Calculated properties

formula & symmetry & case & method & remark & result \\
\hline
NaInS2 & R-3m & - & AMSET (on r2SCAN's bands) & - & mobility of electrons in the photodiode 46.0 cm²/(V s); mobility of holes in the photodiode 12.2 cm²/(V s) \\
La3BiS6 & R-3 & - & AMSET (on r2SCAN's bands) & - & mobility of electrons in the photodiode 8.0 cm²/(V s); mobility of holes in the photodiode 6.5 cm²/(V s) \\
KPaO3 & Pm-3m & - & AMSET (on r2SCAN's bands) & - & mobility of electrons in the photodiode 1.8 cm²/(V s); mobility of holes in the photodiode 40.1 cm²/(V s) \\
Ba3OTe2 & Pnma, #62 & - & AMSET (on r2SCAN's bands) & - & mobility of electrons in the photodiode 16.1 cm²/(V s); mobility of holes in the photodiode 8.3 cm²/(V s) \\
AgAlBr4 & P-42c, #112 & - & AMSET (on r2SCAN's bands) & - & mobility of electrons in the photodiode 13.0 cm²/(V s); mobility of holes in the photodiode 1.3 cm²/(V s) \\
AgCs5Se27Ti6 & P31c, #159 & - & AMSET (on r2SCAN's bands) & - & mobility of electrons in the photodiode 7.4 cm²/(V s); mobility of holes in the photodiode 3.0 cm²/(V s) \\
gamma-B & - & - & AMSET (on r2SCAN's bands) & - & mobility of electrons in the photodiode 491.1 cm²/(V s); mobility of holes in the photodiode 332.0 cm²/(V s) \\
orthorhombic BaSi2 & - & - & AMSET (on r2SCAN's bands) & - & mobility of electrons in the photodiode 34.1 cm²/(V s); mobility of holes in the photodiode 32.8 cm²/(V s) \\
BrFGe & Pnma, #62 & - & AMSET (on r2SCAN's bands) & - & mobility of electrons in the photodiode 7.7 cm²/(V s); mobility of holes in the photodiode 2.7 cm²/(V s) \\
Dy9B5S21 & R3 & - & AMSET (on r2SCAN's bands) & - & mobility of electrons in the photodiode 5.0 cm²/(V s); mobility of holes in the photodiode 2.9 cm²/(V s) \\
Al2Ca2O5 & Ima2, #46 & wavelength: 193, thickness: 2000, diameter: 80, bias: 5, gap: G0W0, bands: semilocal & AMSET (on r2SCAN's bands) & - & mobility of electrons in the photodiode 69.5 cm²/(V s); mobility of holes in the photodiode 14.7 cm²/(V s) \\
alpha-Bi4P6Se18 & - & wavelength: 630, thickness: 600, diameter: 10, bias: 0.5, gap: HSE06, bands: semilocal, electron mobility: 10 & a device simulation on DFT inputs & with an input set by hand & mobility of electrons in the photodiode 10.0 cm²/(V s) \\
InN2Sc & Pna21, #33 & - & AMSET (on r2SCAN's bands) & - & mobility of electrons in the photodiode 173.7 cm²/(V s); mobility of holes in the photodiode 6.8 cm²/(V s) \\
AgGaMgTe3 & Cm, #8 & - & AMSET (on r2SCAN's bands) & - & mobility of electrons in the photodiode 398.0 cm²/(V s); mobility of holes in the photodiode 67.5 cm²/(V s) \\
ITl & Fm-3m, #225 & - & AMSET (on r2SCAN's bands) & - & mobility of electrons in the photodiode 28.1 cm²/(V s); mobility of holes in the photodiode 20.2 cm²/(V s) \\
La2GaN3 & C2/c & - & AMSET (on HSE06's bands) & - & mobility of electrons in the photodiode 25.7 cm²/(V s); mobility of holes in the photodiode 29.6 cm²/(V s) \\
LiNaTe & Pnma, #62 & wavelength: 315, thickness: 2000, diameter: 80, bias: 5, gap: HSE06, bands: semilocal, hole mobility: 1 & AMSET (on r2SCAN's bands) & with an input set by hand & mobility of electrons in the photodiode 27.0 cm²/(V s) \\
RbPaO3 & Pm-3m & - & AMSET (on r2SCAN's bands) & - & mobility of electrons in the photodiode 2.2 cm²/(V s); mobility of holes in the photodiode 58.4 cm²/(V s) \\
Bi2PbSe4 & R-3m, #166 & wavelength: 1000, thickness: 2500, diameter: 30, bias: 5, gap: HSE06, bands: semilocal & AMSET (on r2SCAN's bands) & - & mobility of electrons in the photodiode 491.9 cm²/(V s); mobility of holes in the photodiode 134.1 cm²/(V s) \\
B2Na2O6Pb & R-3, #148 & - & AMSET (on r2SCAN's bands) & - & mobility of electrons in the photodiode 19.1 cm²/(V s); mobility of holes in the photodiode 1.0 cm²/(V s) \\
Ag2O7W2 & P-1, #2 & wavelength: 248, thickness: 2000, diameter: 50, bias: 3, gap: HSE06, bands: semilocal & AMSET (on r2SCAN's bands) & - & mobility of electrons in the photodiode 6.4 cm²/(V s); mobility of holes in the photodiode 1.8 cm²/(V s) \\
scheelite GeHfO4 & - & - & AMSET (on r2SCAN's bands) & - & mobility of electrons in the photodiode 37.5 cm²/(V s); mobility of holes in the photodiode 7.6 cm²/(V s) \\
Mg3S2Se & P-3m1, #164 & wavelength: 213, thickness: 1200, diameter: 40, bias: 3, gap: HSE06, bands: semilocal & AMSET (on r2SCAN's bands) & - & mobility of electrons in the photodiode 86.1 cm²/(V s); mobility of holes in the photodiode 24.3 cm²/(V s) \\
CdMg2Se3 & Cmc21, #36 & wavelength: 470, thickness: 500, diameter: 20, bias: 1.2, gap: HSE06, bands: semilocal & AMSET (on r2SCAN's bands) & - & mobility of electrons in the photodiode 156.0 cm²/(V s); mobility of holes in the photodiode 9.6 cm²/(V s) \\